formula & symmetry & case & theory & remark & O 1s XPS chemical shift vs. the equivalent site in the defect-free crystal [eV] & O 1s XPS chemical shift vs. the mean of all oxygen sites in the defect-free crystal [eV] \\
\hline
monoclinic ZrO2 & P21/c & Ge on Zr's site, charge 0, atom: O with 1 Ge at 1.86 Å and 2 Zr at 2.08 to 2.19 Å, 1.9 Å from the defect & HSE06 ΔSCF on r2SCAN geometries & such values missed their lab check & 0.27 & 0.02 \\